DFT results

Crystal; System; Theory; Remark; Estimated outward kinetic energy of the ejected HfF₄ after a recoil of 7.658 eV [eV]
fluorinated monoclinic HfO₂(001), 7.6 nm⁻² bridging F, then 5.7 nm⁻² O swapped for 2 F each; recoil ejection of HfF from the surface, outward normal recoil direction for the entire HfF unit, held by 2 Hf-O and 5 Hf-F bonds to the surface, Hf 1.61 Å below the uppermost atom, 1.06 nm² slab at 0 K; r²SCAN molecular dynamics; "not checked against measurements; may be off, as the trajectory didn't conserve energy well"; 0.37